At the DFT-PBEsol level, a rutile-based superlattice of TiO₂ and ZrO₂ layered parallel to the (100) plane (1 and 1 cation planes in turn, stress-free, space group Cmc21, the ideal rutile cell's axes, single domain at 0 K and fixed strain) (remark: the same calculation in r2SCAN+rVV10 missed its lab check; the cell is polar, so this may be a frozen ferroelectric's response; undoped rutile TiO2 comes out much too soft) shows a mean out-of-plane relative permittivity over a field sweep of ±1 MV cm⁻¹ of 42.1, an out-of-plane polarisation induced by a field of 1 MV/cm of 3.64 μC cm⁻² and a W_st (1 MV/cm, E ⊥ layers) of 1.81 J/cm³.

According to r²SCAN+rVV10 with PBEsol's Born charges and ε∞, perovskite SrTiO₃:Ba (3 Ba_Sr per 4 f.u.) (lowest arrangement found, (110) film at +2% biaxial strain, space group Pm, pseudocubic axes a ≤ b, single domain at 0 K and fixed strain) (remark: this method missed its lab check; for one orientation of the dopants; the cell is polar, so this may be a frozen ferroelectric's response; omits the quantum motion that keeps real SrTiO3 non-polar) has a large-signal ε_r (E ⊥ film plane, ±1 MV/cm) of 55.0, an out-of-plane induced polarization at 1 MV/cm of 4.78 μC cm⁻² and a stored energy density at an out-of-plane field of 1 MV/cm of 2.43 J/cm³.

According to DFT-PBEsol, perovskite SrTiO3 ((111) film at +0.5% biaxial strain, space group Cc, pseudocubic axes a ≤ b ≤ c, single domain at 0 K and fixed strain) (remark: the same calculation in r2SCAN+rVV10 missed its lab check; functionals disagree on how polar it is; seems to include a switch that may be irreversible; the cell is polar, so this may be a frozen ferroelectric's response; its symmetry isn't settled; omits the quantum motion that keeps real SrTiO3 non-polar) has a large-signal ε_r (E ⊥ film plane, ±1 MV/cm) of 365, a change in out-of-plane polarization from 0 to 1 MV/cm, for the stiffer sign of the field of 26.82 μC cm⁻² and a stored energy density U (E = 1 MV/cm, out of plane, stiffer polarity) of 4.14 J/cm³.

According to DFT-PBEsol, TiO₂:Zn (rutile, 1 Zn_Ti + 1 V_O in 8 f.u.) (lowest arrangement found, stress-free, space group Cm, the ideal rutile cell's axes a ≤ b, single domain at 0 K and fixed strain) (remark: the same calculation in r2SCAN+rVV10 missed its lab check; the cell is polar, so this may be a frozen ferroelectric's response; undoped rutile TiO2 comes out much too soft) has a dielectric constant along c between fields of ±1 MV/cm of 103, an induced dipole moment per unit volume at 1 MV/cm along +c or −c, whichever is dielectrically stiffer of 8.09 μC cm⁻², a volumetric energy density stored at a c-axis bias of 1 MV/cm of the stiffer polarity of 3.80 J/cm³, a field-induced polarization at 1 MV/cm along c (softer field polarity) of 10.00 μC cm⁻² and a stored energy density W at E = 1 MV/cm (E ∥ c, softer sense) of 4.95 J/cm³.

According to r²SCAN+rVV10 with PBEsol's Born charges and ε∞, anatase TiO2 with 1 Gd for Ti and 1 interstitial H in 8 formula units (lowest arrangement found, stress-free, space group P1, the ideal anatase cell's axes a ≤ b, single domain at 0 K and fixed strain) (remark: this method missed its lab check; the cell is polar, so this may be a frozen ferroelectric's response) has a dielectric constant along b between fields of ±1 MV/cm of 56.6, a polarization change ΔP along b under a field of 1 MV/cm applied in the stiffer sense of 4.88 μC cm⁻², a b-axis energy storage density (ESD) at 1 MV/cm in the stiffer sense of 2.32 J/cm³, an induced polarisation along the b axis at 1 MV/cm (softer polarity) of 4.97 μC cm⁻² and a stored energy density at 1 MV/cm along the b axis for the softer field polarity of 2.37 J/cm³.

According to DFT-PBEsol, rutile TiO2 with 1 Lu for Ti and 1 Ta for Ti in 8 formula units (lowest arrangement found, stress-free, space group Cm, the ideal rutile cell's axes a ≤ b, single domain at 0 K and fixed strain) (remark: the same calculation in r2SCAN+rVV10 missed its lab check; the cell is polar, so this may be a frozen ferroelectric's response; its symmetry isn't settled; undoped rutile TiO2 comes out much too soft) has a dielectric constant along b between fields of ±1 MV/cm of 147, a polarization change ΔP along b under a field of 1 MV/cm applied in the stiffer sense of 12.73 μC cm⁻², a b-axis energy storage density (ESD) at 1 MV/cm in the stiffer sense of 4.85 J/cm³, an induced polarisation along the b axis at 1 MV/cm (softer polarity) of 13.07 μC cm⁻² and a stored energy density at 1 MV/cm along the b axis for the softer field polarity of 5.41 J/cm³.

At the r²SCAN+rVV10 with PBEsol's Born charges and ε∞ level, rutile TiO2 with 1 Be for Ti and 1 interstitial Be in 16 formula units (lowest arrangement found, stress-free, space group C2/m, the ideal rutile cell's axes a ≤ b, single domain at 0 K and fixed strain) (remark: this method missed its lab check; the rutile cell is partly reconstructed; the rutile cell can't hold a distortion that may lower it; undoped rutile TiO2 comes out much too soft) shows a dielectric constant along c between fields of ±1 MV/cm of 183, a field-induced polarization at 1 MV/cm along the c axis of 16.10 μC cm⁻² and a W_st (1 MV/cm, E ∥ c) of 7.50 J/cm³.

According to r²SCAN+rVV10 with PBEsol's Born charges and ε∞, the Ruddlesden-Popper phase Sr₃Ti₂O₇ ((001) film at 0% biaxial strain, space group I4/mmm, the ideal Ruddlesden-Popper cell's axes a ≤ b, single domain at 0 K and fixed strain) (remark: this method missed its lab check) has a large-signal ε_r (E ⊥ film plane, ±1 MV/cm) of 27.9, an out-of-plane induced polarization at 1 MV/cm of 2.38 μC cm⁻² and a stored energy density at an out-of-plane field of 1 MV/cm of 1.20 J/cm³.

According to r²SCAN+rVV10 with PBEsol's Born charges and ε∞, CaTiO₃ (perovskite) ((001) film at +1% biaxial strain, space group P1, pseudocubic axes a ≤ b, single domain at 0 K and fixed strain) (remark: this method missed its lab check; functionals disagree on how polar it is; the cell is polar, so this may be a frozen ferroelectric's response; r2SCAN+rVV10 overestimates undoped CaTiO3's permittivity) has a large-signal ε_r (E ⊥ film plane, ±1 MV/cm) of 136, a change in out-of-plane polarization from 0 to 1 MV/cm, for the stiffer sign of the field of 11.57 μC cm⁻² and a stored energy density U (E = 1 MV/cm, out of plane, stiffer polarity) of 5.29 J/cm³.

At the DFT-PBEsol level, perovskite-phase SrTiO₃ with Ta occupying 1 of the Ti sites and N occupying 1 of the O sites in 8 formula units (lowest arrangement found, stress-free, space group P1, pseudocubic axes a ≤ b ≤ c, single domain at 0 K and fixed strain) (remark: the same calculation in r2SCAN+rVV10 missed its lab check; seems to include a switch that may be irreversible; the cell is polar, so this may be a frozen ferroelectric's response; omits the quantum motion that keeps real SrTiO3 non-polar) shows a secant permittivity along a between ±1 MV/cm of 218, a dielectric polarisation induced along a by a 1 MV cm⁻¹ field in the lower-permittivity sense of 10.99 μC cm⁻², an a-axis stored energy density U at 1 MV/cm for the stiffer polarity of 4.43 J/cm³, an induced polarization along the a axis at 1 MV/cm for the softer field polarity of 27.52 μC cm⁻² and a volumetric energy density on charging to 1 MV cm⁻¹ in the dielectrically softer sense along a of 3.46 J/cm³.

At the DFT-PBEsol level, perovskite CaTiO3 with 1 Ta for Ti and 1 N for O in 8 formula units (lowest arrangement found, stress-free, space group P1, pseudocubic axes a ≤ b ≤ c, single domain at 0 K and fixed strain) (remark: the same calculation in r2SCAN+rVV10 missed its lab check; functionals disagree on how polar it is; seems to include a switch that may be irreversible; the cell is polar, so this may be a frozen ferroelectric's response; r2SCAN+rVV10 overestimates undoped CaTiO3's permittivity) shows a dielectric constant along b between fields of ±1 MV/cm of 169, a polarization change ΔP along b under a field of 1 MV/cm applied in the stiffer sense of 12.31 μC cm⁻², a b-axis energy storage density (ESD) at 1 MV/cm in the stiffer sense of 5.01 J/cm³, an induced polarisation along the b axis at 1 MV/cm (softer polarity) of 17.47 μC cm⁻² and a stored energy density at 1 MV/cm along the b axis for the softer field polarity of 4.05 J/cm³.

At the DFT (LDA) level, TiO₂ (anatase, 8 f.u.) with 4 of the Ti sites occupied by Y and 2 of the O sites vacant (lowest arrangement found, stress-free, space group C2/c, the ideal anatase cell's axes a ≤ b, single domain at 0 K and fixed strain) (remark: the same calculation in r2SCAN+rVV10 missed its lab check; the anatase cell is probably only metastable; the anatase cell is partly reconstructed) shows a dielectric constant along b between fields of ±1 MV/cm of 19.8, an induced dipole moment per unit volume along b in a 1 MV/cm field of 1.66 μC cm⁻² and a dielectric energy density at an applied field of 1 MV/cm in the b direction of 0.83 J/cm³.